{"compound": "FrNiBr3", "space_group": "P63/mmc", "system": "neutral Br vacancy, 30-atom cell", "method": "r2SCAN+rVV10", "total spin moment m_s of the cell [Bohr magnetons]": 11, "maximum site-projected spin moment [Bohr magnetons]": 1.552}
{"compound": "GdSI", "system": "Bi replacing S (Bi_S) in a sheet, sublattice concentration 1/12", "method": "HISS", "remark": "doubtful: the run may have ended in a false, metastable or unconverged electronic or spin state", "total spin moment m_s of the cell [Bohr magnetons]": 85}
{"compound": "Cu3Nb2O8", "space_group": "P-1, no. 2", "system": "Lu replacing Nb (Lu_Nb), sublattice concentration 1/4", "method": "TASK", "remark": "not the ground state", "total spin moment m_s of the cell [Bohr magnetons]": 3.992, "maximum site-projected spin moment [Bohr magnetons]": 0.667}
{"compound": "K3TeH", "space_group": "Pm-3m", "system": "neutral K vacancy, 40-atom cell", "method": "r2SCAN+D3(BJ)-ATM", "total spin moment m_s of the cell [Bohr magnetons]": 1, "maximum site-projected spin moment [Bohr magnetons]": 0.107}